Relaxed structures from a DFT study of these cases:
- bis(N,N'-diisopropylacetamidinato)cobalt adsorbed on a full inhibitor layer of (dimethylamino)trimethylsilane (bound by SiMe3(NMe2) + H* → SiC3H9* + C2H7N; 2.8 per nm²) on amorphous SiO2 with 4.1 OH per nm²
- the reaction O-H* + Co(iPr-amd)2 → O-Co(iPr-amd)* + HiPr-amd (Co(iPr-amd)2 = bis(N,N'-diisopropylacetamidinato)cobalt) at a full inhibitor layer of (dimethylamino)trimethylsilane (bound by SiMe3(NMe2) + H* → SiC3H9* + C2H7N; 2.8 per nm²) on amorphous SiO2 with 4.1 OH per nm²
- the reaction O-[C3H9Si]* + Co(iPr-amd)2 → O-Co(iPr-amd)* + [C3H9Si]iPr-amd (Co(iPr-amd)2 = bis(N,N'-diisopropylacetamidinato)cobalt) at a full inhibitor layer of (dimethylamino)trimethylsilane (bound by SiMe3(NMe2) + H* → SiC3H9* + C2H7N; 2.8 per nm²) on amorphous SiO2 with 4.1 OH per nm²
- bis(N,N'-diisopropylacetamidinato)cobalt adsorbed on a full inhibitor layer of (dimethylamino)trimethylsilane (bound by SiMe3(NMe2) + H* → SiC3H9* + C2H7N; 2.8 per nm²), less one molecule per cell, on amorphous SiO2 with 4.1 OH per nm²
- the reaction O-H* + Co(iPr-amd)2 → O-Co(iPr-amd)* + HiPr-amd (Co(iPr-amd)2 = bis(N,N'-diisopropylacetamidinato)cobalt) at a full inhibitor layer of (dimethylamino)trimethylsilane (bound by SiMe3(NMe2) + H* → SiC3H9* + C2H7N; 2.8 per nm²), less one molecule per cell, on amorphous SiO2 with 4.1 OH per nm²
- the reaction O-[C3H9Si]* + Co(iPr-amd)2 → O-Co(iPr-amd)* + [C3H9Si]iPr-amd (Co(iPr-amd)2 = bis(N,N'-diisopropylacetamidinato)cobalt) at a full inhibitor layer of (dimethylamino)trimethylsilane (bound by SiMe3(NMe2) + H* → SiC3H9* + C2H7N; 2.8 per nm²), less one molecule per cell, on amorphous SiO2 with 4.1 OH per nm²

They can include metastable forms and reference structures, such as a clean host or a free molecule. Learned potentials proposed many of the starting structures, and made any amorphous part.

A molecule (C16CoH34N4, net moment 3 μB), relaxed in r2SCAN+rVV10:
55
C16CoH34N4
Co -0.033 0.016 0.048
C -3.29 1.461 0.575
C -2.411 2.22 -0.409
C -2.958 2.098 -1.832
N -1.069 1.692 -0.318
C 0.028 2.314 -0.74
C 0.084 3.726 -1.248
N 1.085 1.513 -0.665
C 2.443 1.927 -0.931
C 3.21 0.743 -1.506
C 3.113 2.435 0.348
H -3.287 0.396 0.325
H -4.319 1.822 0.544
H -2.909 1.567 1.591
H -2.422 3.283 -0.123
H -3.979 2.481 -1.899
H -2.337 2.648 -2.542
H -2.96 1.047 -2.133
H 0.333 3.731 -2.311
H -0.865 4.24 -1.116
H 0.863 4.288 -0.732
H 2.453 2.738 -1.674
H 4.251 1.004 -1.703
H 3.188 -0.087 -0.795
H 2.75 0.402 -2.435
H 3.122 1.637 1.095
H 4.143 2.747 0.161
H 2.566 3.28 0.771
C 0.301 0.022 3.634
C 0.592 -1.317 2.971
C 2.079 -1.66 3.071
N 0.165 -1.243 1.592
C -0.075 -2.29 0.81
C -0.084 -3.724 1.255
N -0.299 -1.904 -0.441
C -0.715 -2.786 -1.507
C -2.241 -2.867 -1.576
C -0.143 -2.268 -2.82
H 0.609 0.019 4.681
H 0.846 0.816 3.115
H -0.763 0.255 3.579
H 0.02 -2.091 3.506
H 2.293 -2.624 2.605
H 2.665 -0.899 2.55
H 2.408 -1.7 4.112
H -1.005 -4.217 0.941
H 0.745 -4.264 0.792
H 0.011 -3.812 2.334
H -0.321 -3.799 -1.335
H -2.569 -3.53 -2.381
H -2.65 -1.87 -1.76
H -2.66 -3.231 -0.636
H -0.498 -1.249 -2.997
H 0.947 -2.241 -2.781
H -0.451 -2.893 -3.66

A slab (C28CoH78N4O60Si33, net moment 1 μB), relaxed in r2SCAN+rVV10 with the first 34 atoms held:
204
Lattice="12.0481 0 0 -0.1842 12.0409 0 0 0 32.5" pbc="T T F"
H 6.495 8.504 6
H 1.397 2.37 6.221
H 5.891 4.253 6.189
H 11.44 11.547 6.236
O 0.269 11.591 6.618
O 0.771 2.226 6.933
O 8.161 3.645 7.092
H 10.633 4.226 7.212
Si 6.606 3.958 7.436
Si 6.571 8.685 7.449
Si 0.771 0.764 7.654
O 7.192 10.182 7.744
H 2.94 4.14 7.884
Si 9.444 3.98 8.027
O 5.941 2.668 8.148
O 7.549 7.546 8.092
O 5.076 8.57 8.086
O 2.237 0.405 8.21
O 6.488 5.182 8.481
O 9.145 0.083 8.704
O 11.695 0.874 8.784
O 9.067 5.368 8.81
O 3.884 10.753 8.875
O 9.703 2.679 8.951
Si 7.654 6.183 8.968
Si 7.948 10.878 9.001
Si 3.326 0.06 9.347
Si 10.2 1.178 9.301
Si 4.285 9.267 9.312
O 8.806 9.659 9.647
O 2.968 8.441 9.835
O 6.863 11.426 10.101
O 5.329 9.28 10.562
O 2.308 11.819 10.685
Si 3.009 4.298 9.328
O 3.031 5.895 9.449
O 4.472 1.16 9.662
Si 5.357 2.516 9.657
O 4.371 3.739 9.991
O 1.793 3.609 10.153
O 7.299 6.456 10.515
Si 2.86 7.016 10.567
O 6.547 2.642 10.757
O 10.332 1.096 10.91
Si 9.21 9.49 11.215
O 1.415 6.768 11.264
O 10.68 10.049 11.512
O 11.747 3.247 11.583
O 4.146 7.028 11.573
Si 1.314 3.314 11.677
O 9.021 7.97 11.704
Si 7.107 11.479 11.718
O 9.047 3.177 11.769
Si 10.452 2.354 11.941
Si 7.688 7.079 11.942
Si 4.981 8.393 11.912
Si 7.598 2.466 11.973
Si 1.998 0.295 12.127
O 7.891 0.881 12.077
O 8.194 10.37 12.097
O 1.998 1.928 12.212
O 0.303 11.865 12.377
O 6.422 7.962 12.522
O 1.725 4.573 12.647
Si 1.181 6.113 12.737
Si 11.384 10.663 12.833
O 5.9 11.22 12.769
O 4.004 9.235 12.878
O 8.007 5.956 13.041
O 2.742 11.593 13.232
O 11.722 6.105 13.333
O 7.047 2.881 13.44
O 0.221 9.418 13.374
O 10.683 1.852 13.451
O 1.937 7.206 13.688
Si 3.358 10.268 13.944
O 10.331 11.315 13.905
Si 1.137 8.486 14.337
Si 5.912 11.33 14.413
Si 10.179 0.763 14.537
Si 8.332 6.161 14.63
H 4.113 3.093 14.72
H 4.86 4.696 14.692
H 6.674 7.639 14.737
O 6.058 0.853 14.796
O 8.628 1.155 14.832
Si 7.225 1.962 14.782
O 9.721 6.997 14.756
Si 11.255 6.526 14.855
O 2.286 9.482 14.873
O 4.509 10.743 14.949
H 1.896 0.796 14.989
O 7.105 10.533 15.131
C 4.382 3.953 15.338
O 7.104 6.989 15.303
O 8.625 4.803 15.412
O 0.1 7.808 15.374
H 1.35 2.382 15.524
H 7.935 4.194 15.736
H 3.454 4.391 15.715
C 1.637 1.385 15.87
O 11.524 5.315 15.866
O 10.915 0.894 15.954
O 6.953 2.908 16.069
H -0.024 10.255 16.069
H 9.761 9.739 16.243
H 2.545 1.478 16.467
Si 5.506 3.481 16.742
H 8.868 8.291 16.687
Si 0.251 0.58 16.812
Si 7.401 10.266 16.767
C 8.998 9.346 16.917
H 5.817 8.372 16.962
C 0.287 10.784 16.968
H 6.347 5.769 17.224
H 1.333 10.537 17.161
H 4.629 1.207 17.281
H 1.554 3.696 17.349
H 8.648 0.403 17.385
H 10.233 3.055 17.41
H 5.048 9.899 17.405
H 6.89 0.506 17.517
Si 11.579 5.144 17.517
C 5.971 9.321 17.479
H 1.968 5.384 17.659
C 7.565 11.893 17.666
C 4.789 2.144 17.819
C 5.983 4.919 17.805
H 11.735 10.389 17.792
H 9.274 4.452 17.886
C 1.268 4.583 17.915
H 9.375 9.432 17.941
C 10.238 3.959 18.022
H -0.034 7.537 17.999
H 1.938 8.535 18.002
H 10.291 7.181 18.081
H 3.428 7.583 18.144
H 3.828 2.471 18.226
C 11.282 6.797 18.324
H 5.137 5.263 18.407
H 6.769 4.621 18.503
H 6.135 9.099 18.539
C 0.091 1.219 18.553
H 5.45 1.942 18.666
H 0.156 2.298 18.651
C 2.774 8.289 18.659
H 7.622 11.674 18.737
H 3.356 9.194 18.84
H 11.193 0.892 18.993
H 1.395 4.359 18.977
H 7.968 6.938 19.004
H 0.9 0.776 19.144
H 10.325 3.666 19.072
H 11.341 6.712 19.413
H 4.585 11.71 19.439
H 1.735 6.784 19.737
H 9.12 5.967 19.941
C 8.217 6.576 20.004
C 2.287 7.7 19.977
H 0.489 8.91 20.073
H 3.168 10.919 20.13
H 7.389 5.951 20.336
C 3.993 11.598 20.348
H 9.037 8.487 20.485
H 3.756 0.531 20.61
C 1.333 8.639 20.711
N 3.436 7.343 20.791
C 8.387 7.743 20.968
H 1.847 9.554 21.006
H 7.582 11.643 21.008
N 5.517 9.828 21.089
H 8.825 10.389 21.139
H 6.254 3.7 21.197
H 2.8 4.151 21.24
H 1.593 5.449 21.168
Co 5.225 7.88 21.213
N 7.08 8.33 21.19
C 6.818 9.638 21.24
C 3.624 6.14 21.331
C 7.844 10.703 21.493
C 4.856 11.058 21.483
C 2.536 5.142 21.614
N 4.903 5.979 21.641
H 0.946 8.167 21.618
H 5.619 11.815 21.704
H 7.391 4.738 22.061
H 10.053 6.907 22.079
C 6.48 4.149 22.166
C 9.06 7.321 22.273
C 5.316 5.01 22.645
H 3.323 10.027 22.601
H 7.929 10.894 22.567
H 2.378 5.055 22.692
H 4.477 4.332 22.84
H 8.465 6.562 22.783
C 4.043 10.833 22.756
H 6.678 3.35 22.884
H 9.167 8.173 22.947
H 3.5 11.736 23.043
H 4.694 10.541 23.583
H 6.435 6.466 23.779
C 5.651 5.726 23.953
H 4.777 6.254 24.338
H 5.997 5.022 24.714

A slab (C28CoH78N4O60Si33, net moment 1 μB), relaxed in r2SCAN+rVV10 with the first 34 atoms held:
204
Lattice="12.0481 0 0 -0.1842 12.0409 0 0 0 32.5" pbc="T T F"
H 6.495 8.504 6
H 1.397 2.37 6.221
H 5.891 4.253 6.189
H 11.44 11.547 6.236
O 0.269 11.591 6.618
O 0.771 2.226 6.933
O 8.161 3.645 7.092
H 10.633 4.226 7.212
Si 6.606 3.958 7.436
Si 6.571 8.685 7.449
Si 0.771 0.764 7.654
O 7.192 10.182 7.744
H 2.94 4.14 7.884
Si 9.444 3.98 8.027
O 5.941 2.668 8.148
O 7.549 7.546 8.092
O 5.076 8.57 8.086
O 2.237 0.405 8.21
O 6.488 5.182 8.481
O 9.145 0.083 8.704
O 11.695 0.874 8.784
O 9.067 5.368 8.81
O 3.884 10.753 8.875
O 9.703 2.679 8.951
Si 7.654 6.183 8.968
Si 7.948 10.878 9.001
Si 3.326 0.06 9.347
Si 10.2 1.178 9.301
Si 4.285 9.267 9.312
O 8.806 9.659 9.647
O 2.968 8.441 9.835
O 6.863 11.426 10.101
O 5.329 9.28 10.562
O 2.308 11.819 10.685
Si 3.006 4.303 9.326
O 3.025 5.899 9.452
O 4.471 1.162 9.662
Si 5.353 2.519 9.656
O 4.367 3.742 9.989
O 1.788 3.614 10.145
O 7.303 6.457 10.517
Si 2.853 7.019 10.572
O 6.54 2.648 10.758
O 10.329 1.1 10.91
Si 9.208 9.494 11.217
O 1.408 6.77 11.271
O 10.675 10.059 11.52
O 11.743 3.256 11.569
O 4.14 7.03 11.577
Si 1.311 3.318 11.668
O 9.018 7.975 11.71
Si 7.105 11.484 11.718
O 9.039 3.186 11.754
Si 10.446 2.368 11.929
Si 7.688 7.079 11.946
Si 4.981 8.394 11.913
Si 7.593 2.474 11.971
Si 2.001 0.297 12.126
O 7.883 0.889 12.076
O 8.193 10.377 12.098
O 1.999 1.932 12.195
O 0.303 11.875 12.373
O 6.419 7.958 12.526
O 1.724 4.572 12.643
Si 1.176 6.112 12.745
Si 11.383 10.677 12.837
O 5.898 11.218 12.769
O 4.007 9.241 12.877
O 8.003 5.953 13.045
O 2.741 11.598 13.234
O 10.674 1.878 13.442
O 7.049 2.894 13.44
O 11.724 6.086 13.361
O 0.218 9.431 13.378
O 1.928 7.21 13.692
Si 3.358 10.272 13.942
O 10.339 11.343 13.912
Si 1.13 8.493 14.339
Si 5.907 11.338 14.411
Si 10.179 0.795 14.536
H 1.418 1.27 14.6
Si 8.333 6.133 14.636
H 4.158 3.26 14.659
O 6.048 0.864 14.777
O 8.621 1.158 14.824
Si 7.222 1.967 14.777
H 4.962 4.829 14.799
O 9.714 6.983 14.762
H 6.644 7.569 14.77
Si 11.252 6.528 14.878
O 2.295 9.475 14.868
O 4.509 10.744 14.953
O 7.104 10.558 15.138
O 7.098 6.932 15.333
C 4.434 4.053 15.359
O 8.642 4.766 15.401
O 0.092 7.819 15.378
C 1.605 1.49 15.651
H 1.545 2.577 15.749
H 3.507 4.492 15.74
H 7.949 4.176 15.75
O 10.911 0.971 15.95
H 2.625 1.177 15.878
O 11.512 5.344 15.922
H -0.078 10.377 15.871
O 6.949 2.892 16.08
H 9.811 9.877 16.15
H 8.993 8.375 16.541
Si 0.316 0.651 16.695
Si 5.485 3.413 16.754
C 9.088 9.42 16.826
Si 7.469 10.3 16.757
C 0.309 10.85 16.772
H 1.346 10.546 16.9
H 4.636 1.095 17.006
H 5.928 8.364 17.008
H 8.661 0.468 17.355
H 10.346 3.035 17.449
H 1.657 3.912 17.499
H 6.408 5.605 17.452
C 6.097 9.306 17.532
H 6.915 0.489 17.635
C 4.672 1.988 17.634
Si 11.561 5.205 17.576
H 5.159 9.864 17.552
H 11.783 10.45 17.611
H 1.917 5.644 17.716
C 7.627 11.91 17.687
H 9.498 9.465 17.839
H 3.641 2.254 17.885
H 9.311 4.358 17.975
C 1.283 4.801 18.008
C 5.941 4.754 17.954
C 10.308 3.925 18.079
H 11.763 7.643 18.062
H 10.09 7.1 18.224
H 2.433 8.727 18.223
C 0.308 1.265 18.447
C 11.13 6.82 18.402
H 5.043 5.118 18.463
H 3.113 10.341 18.504
H 5.181 1.734 18.567
H 0.396 2.344 18.555
H 6.369 9.064 18.563
H 6.625 4.378 18.719
H 7.789 11.663 18.742
H 1.148 0.803 18.978
H 11.445 0.943 18.958
C 2.558 9.521 18.966
H 10.437 3.616 19.12
H 1.41 4.65 19.083
H 1.574 9.903 19.238
H 11.263 6.718 19.483
H 4.283 8.698 19.89
H 3.248 2.881 20.012
H 10.758 10.562 20.014
H 2.578 6.979 20.085
C 3.284 9.018 20.207
H -0.117 9.276 20.304
H 6.827 0.849 20.665
H 3.157 4.459 20.82
C 2.584 7.801 20.807
C 11.139 9.866 20.767
H 6.617 10.473 20.76
H 5.734 2.186 21.008
H 1.028 3.317 21.043
C 3.145 3.377 20.977
H 10.332 9.183 21.045
H 1.549 8.028 21.063
H 5.821 8.917 21.058
N 3.418 10.113 21.157
H 10.565 1 21.344
C 5.92 9.94 21.41
C 6.418 1.47 21.465
C 4.592 10.638 21.474
Co 2.534 11.823 21.534
H 4.009 3.117 21.586
N 0.625 11.598 21.632
N 1.774 1.505 21.746
H 11.339 2.559 21.667
C 1.859 2.954 21.667
H 3.094 7.467 21.713
C 0.617 0.87 21.783
H 7.242 2.024 21.923
N 4.426 11.888 21.906
C 11.316 1.509 21.951
C 11.655 10.624 21.988
H 6.366 9.909 22.407
H 10.799 11.158 22.419
C 5.691 0.612 22.502
H 1.078 9.23 22.735
H 6.242 11.951 22.917
H 10.993 1.455 22.994
C 1.735 3.614 23.041
H 1.791 4.702 22.954
C 0.146 9.688 23.066
H 4.368 2.108 23.32
H 11.475 8.899 23.301
H 0.789 3.355 23.519
C 5.158 1.441 23.662
H 2.541 3.278 23.696
H 0.361 10.247 23.978
H 5.951 2.042 24.112
H 4.73 0.793 24.428

A slab (C28CoH78N4O60Si33, net moment 3 μB), relaxed in r2SCAN+rVV10 with the first 34 atoms held:
204
Lattice="12.0481 0 0 -0.1842 12.0409 0 0 0 32.5" pbc="T T F"
H 6.495 8.504 6
H 1.397 2.37 6.221
H 5.891 4.253 6.189
H 11.44 11.547 6.236
O 0.269 11.591 6.618
O 0.771 2.226 6.933
O 8.161 3.645 7.092
H 10.633 4.226 7.212
Si 6.606 3.958 7.436
Si 6.571 8.685 7.449
Si 0.771 0.764 7.654
O 7.192 10.182 7.744
H 2.94 4.14 7.884
Si 9.444 3.98 8.027
O 5.941 2.668 8.148
O 7.549 7.546 8.092
O 5.076 8.57 8.086
O 2.237 0.405 8.21
O 6.488 5.182 8.481
O 9.145 0.083 8.704
O 11.695 0.874 8.784
O 9.067 5.368 8.81
O 3.884 10.753 8.875
O 9.703 2.679 8.951
Si 7.654 6.183 8.968
Si 7.948 10.878 9.001
Si 3.326 0.06 9.347
Si 10.2 1.178 9.301
Si 4.285 9.267 9.312
O 8.806 9.659 9.647
O 2.968 8.441 9.835
O 6.863 11.426 10.101
O 5.329 9.28 10.562
O 2.308 11.819 10.685
Si 3.007 4.298 9.329
O 3.021 5.895 9.454
O 4.471 1.162 9.662
Si 5.356 2.518 9.656
O 4.372 3.742 9.99
O 1.794 3.604 10.152
O 7.302 6.454 10.518
Si 2.854 7.018 10.572
O 6.548 2.645 10.753
O 10.334 1.098 10.91
Si 9.21 9.492 11.216
O 1.411 6.77 11.274
O 10.681 10.047 11.517
O 11.749 3.251 11.582
O 4.143 7.029 11.574
Si 1.317 3.313 11.677
O 9.02 7.973 11.706
Si 7.108 11.483 11.716
O 9.049 3.181 11.762
Si 10.454 2.358 11.938
Si 7.689 7.08 11.945
Si 4.981 8.394 11.912
Si 7.6 2.471 11.967
Si 1.999 0.293 12.129
O 7.891 0.886 12.076
O 8.195 10.376 12.096
O 1.997 1.926 12.214
O 0.306 11.86 12.381
O 6.421 7.962 12.522
O 1.734 4.572 12.645
Si 1.187 6.111 12.749
Si 11.383 10.662 12.839
O 5.894 11.224 12.757
O 4.003 9.237 12.877
O 8.012 5.964 13.05
O 2.744 11.596 13.236
O 10.683 1.857 13.448
O 7.05 2.893 13.433
O 11.736 6.084 13.368
O 0.214 9.415 13.389
O 1.943 7.209 13.694
Si 3.361 10.27 13.945
O 10.329 11.32 13.906
Si 1.14 8.487 14.346
Si 5.913 11.34 14.399
Si 10.176 0.77 14.535
Si 8.339 6.164 14.639
H 4.084 3.048 14.725
H 4.804 4.664 14.719
O 6.052 0.864 14.776
O 8.626 1.165 14.827
Si 7.223 1.97 14.771
O 9.732 6.993 14.771
H 6.68 7.641 14.757
Si 11.265 6.52 14.885
O 2.29 9.486 14.875
O 4.517 10.744 14.946
H 1.881 0.877 14.989
O 7.12 10.555 15.106
O 7.113 6.99 15.319
C 4.343 3.903 15.355
O 8.625 4.801 15.418
O 0.114 7.805 15.392
H 1.339 2.438 15.598
H 7.928 4.2 15.739
H 3.409 4.319 15.745
C 1.628 1.426 15.897
O 11.523 5.325 15.919
O 10.911 0.906 15.951
H -0.003 10.292 16.014
O 6.943 2.91 16.061
H 9.769 9.732 16.194
H 2.539 1.493 16.493
Si 5.484 3.433 16.746
H 8.861 8.307 16.682
Si 7.427 10.305 16.742
Si 0.244 0.591 16.814
H 5.747 8.481 16.926
C 9.011 9.364 16.887
C 0.276 10.793 16.939
H 6.29 5.73 17.225
H 1.307 10.523 17.175
H 4.645 1.139 17.258
H 8.735 0.395 17.432
H 6.981 0.589 17.392
H 10.21 3.064 17.446
H 1.543 3.745 17.514
C 5.986 9.395 17.473
H 5.099 10.03 17.474
Si 11.537 5.169 17.574
C 7.601 11.936 17.631
H 11.681 10.388 17.723
C 4.806 2.066 17.812
C 5.925 4.883 17.81
H 1.916 5.452 17.78
H 1.998 8.232 17.773
H 9.234 4.453 17.911
H 9.403 9.464 17.903
C 1.221 4.646 18.038
H 11.876 7.586 18.018
C 10.201 3.968 18.058
H 10.172 7.154 18.143
H 3.85 2.376 18.246
H 3.553 7.503 18.231
H 5.053 5.221 18.377
C 11.185 6.817 18.366
H 3.3 9.235 18.427
H 6.696 4.607 18.534
C 2.813 8.261 18.499
H 6.204 9.119 18.51
C 0.062 1.208 18.561
H 5.484 1.852 18.642
H 0.12 2.287 18.671
H 7.533 11.733 18.704
H 11.16 0.873 18.986
H 7.699 6.957 18.983
H 10.28 3.676 19.108
H 1.313 4.463 19.112
H 0.864 0.763 19.16
H 11.275 6.748 19.455
H 0.466 9.185 19.633
H 1.762 7.082 19.928
C 2.299 8.042 19.912
H 8.831 6.011 19.968
C 8.007 6.726 20.005
H 4.044 11.929 19.965
H 9.183 8.504 20.178
C 1.322 9.15 20.31
H 1.832 10.116 20.276
H 9.215 10.638 20.32
H 7.157 6.255 20.508
H 6.477 0.62 20.721
N 3.426 7.992 20.825
C 8.396 7.992 20.753
N 7.22 8.831 20.844
H 8.302 12.026 20.939
C 4.403 0.182 21.002
C 7.244 10.149 21.018
H 4.104 1.225 21.126
N 6.011 10.629 21.149
C 8.502 10.966 21.079
Co 5.246 8.774 21.242
H 0.949 9.001 21.326
C 5.681 12.019 21.376
H 3.588 11.6 21.643
H 1.443 6.492 21.835
H 9.854 7.028 22.047
C 3.343 7.492 22.054
C 8.961 7.653 22.133
H 8.982 10.839 22.052
C 2.164 6.745 22.61
H 8.213 7.106 22.713
H 9.227 8.553 22.69
C 6.113 0.391 22.827
N 4.442 7.752 22.756
H 5.841 1.436 22.989
H 7.16 0.262 23.104
H 2.487 5.827 23.102
H 1.656 7.353 23.362
H 4.703 5.141 23.494
H 6.287 5.915 23.47
H 5.325 11.807 23.491
C 5.344 5.853 24.017
C 4.698 7.238 24.083
H 6.535 8.347 24.257
H 3.756 7.156 24.644
C 5.603 8.221 24.815
H 5.124 9.198 24.894
H 5.548 5.462 25.017
H 5.843 7.865 25.818

A slab (C12H44O60Si33), relaxed in r2SCAN+rVV10 with the first 34 atoms held:
149
Lattice="12.0481 0 0 -0.1842 12.0409 0 0 0 27.5" pbc="T T F"
H 6.495 8.504 6
H 1.397 2.37 6.221
H 5.891 4.253 6.189
H 11.44 11.547 6.235
O 0.269 11.591 6.618
O 0.771 2.226 6.933
O 8.161 3.645 7.092
H 10.633 4.226 7.212
Si 6.606 3.958 7.436
Si 6.571 8.685 7.449
Si 0.771 0.764 7.654
O 7.192 10.182 7.743
H 2.94 4.14 7.884
Si 9.444 3.98 8.027
O 5.941 2.668 8.148
O 7.549 7.546 8.092
O 5.076 8.57 8.086
O 2.237 0.405 8.21
O 6.488 5.182 8.481
O 9.145 0.083 8.704
O 11.695 0.874 8.784
O 9.067 5.368 8.81
O 3.884 10.753 8.875
O 9.703 2.679 8.951
Si 7.654 6.183 8.968
Si 7.948 10.878 9
Si 3.326 0.06 9.347
Si 10.2 1.178 9.301
Si 4.285 9.267 9.312
O 8.806 9.659 9.647
O 2.968 8.441 9.835
O 6.863 11.426 10.101
O 5.329 9.28 10.562
O 2.308 11.819 10.685
Si 3.007 4.298 9.329
O 3.021 5.895 9.454
O 4.472 1.162 9.663
Si 5.357 2.518 9.658
O 4.373 3.743 9.989
O 1.794 3.604 10.153
O 7.296 6.459 10.514
Si 2.855 7.018 10.572
O 6.545 2.645 10.761
O 10.334 1.097 10.909
Si 9.211 9.49 11.214
O 1.414 6.772 11.277
O 10.682 10.046 11.505
O 11.748 3.25 11.582
O 4.145 7.029 11.574
Si 1.316 3.313 11.677
O 9.02 7.97 11.704
Si 7.108 11.479 11.718
O 9.049 3.177 11.77
Si 10.454 2.355 11.94
Si 7.686 7.08 11.94
Si 4.981 8.394 11.912
Si 7.599 2.466 11.975
Si 2 0.295 12.128
O 7.892 0.881 12.074
O 8.196 10.371 12.097
O 1.998 1.928 12.214
O 0.306 11.862 12.374
O 6.421 7.962 12.524
O 1.732 4.57 12.647
Si 1.186 6.109 12.749
Si 11.391 10.656 12.825
O 5.904 11.219 12.774
O 4.003 9.237 12.877
O 8.005 5.953 13.035
O 2.746 11.597 13.232
O 10.69 1.847 13.447
O 7.055 2.876 13.447
O 11.732 6.088 13.359
O 0.229 9.41 13.359
O 1.942 7.203 13.7
Si 3.359 10.27 13.943
O 10.338 11.305 13.899
Si 1.138 8.487 14.337
Si 5.914 11.329 14.417
Si 10.193 0.754 14.531
Si 8.338 6.15 14.623
O 9.72 6.996 14.749
H 6.658 7.599 14.738
O 6.064 0.852 14.803
O 8.64 1.138 14.823
Si 7.242 1.952 14.784
H 4.151 3.112 14.779
H 4.889 4.72 14.782
Si 11.254 6.53 14.873
O 2.286 9.486 14.872
H 1.918 0.819 15.003
O 4.51 10.739 14.951
O 7.103 10.534 15.141
O 7.103 6.961 15.308
C 4.421 3.96 15.414
O 8.647 4.787 15.391
O 0.096 7.819 15.375
H 1.381 2.392 15.585
H 7.967 4.176 15.727
H 3.495 4.382 15.811
O 10.936 0.887 15.942
C 1.659 1.382 15.901
O 11.513 5.342 15.911
O 6.993 2.891 16.081
H -0.033 10.254 16.063
H 9.755 9.682 16.168
H 2.565 1.451 16.505
H 8.851 8.265 16.68
Si 0.261 0.569 16.818
Si 5.564 3.455 16.791
Si 7.436 10.279 16.769
C 9.012 9.322 16.881
H 5.791 8.435 17
C 0.279 10.769 16.97
H 1.316 10.493 17.173
H 8.741 0.391 17.348
H 4.683 1.182 17.295
H 6.494 5.704 17.277
H 10.215 3.06 17.411
H 1.545 3.725 17.439
H 6.991 0.53 17.538
C 6.006 9.363 17.533
H 5.098 9.97 17.542
Si 11.55 5.159 17.562
H 1.929 5.427 17.71
C 7.657 11.9 17.662
H 11.707 10.383 17.781
C 4.846 2.106 17.854
H 9.248 4.446 17.901
C 6.063 4.888 17.859
H 9.431 9.422 17.885
C 10.214 3.955 18.036
C 1.239 4.621 17.981
H 11.913 7.565 18.094
H 10.205 7.138 18.208
H 3.884 2.434 18.259
H 5.189 5.282 18.384
C 11.217 6.785 18.409
C 0.071 1.215 18.551
H 0.132 2.295 18.641
H 6.789 4.575 18.613
H 6.246 9.101 18.567
H 5.501 1.885 18.7
H 7.748 11.688 18.733
H 11.166 0.89 18.977
H 10.295 3.647 19.081
H 1.359 4.429 19.05
H 0.868 0.781 19.162
H 11.313 6.66 19.491
